When cubic Fe-Al compound FeAl (Pm-3m) is calculated with AM05 (remark: doubtful: it includes the strain energy of another functional's geometry), the relative energy vs. the Pnma polymorph is -96.36 meV/atom.
When tetragonal Fe-Co-Ga compound FeCo₂Ga₄ (I4/mmm) (-2.4% (001) biaxial strain) is calculated with GGA-PBEsol, the ε_⊥ (normal to the (001) plane) is 3.247 %.
When KAlSe2 (I4/mcm) (+2.4% biaxial strain in the (001) plane, other dimensions held) is calculated with PBEsol+D3(BJ), the calculated E_g^dir is 3.047 eV.
We ran GGA-PBEsol on hexagonal lithium boride (LiB) (P6₃/mmc) (remark: without LO-TO splitting) and found that its ω_max(Γ) is 1407 cm-1.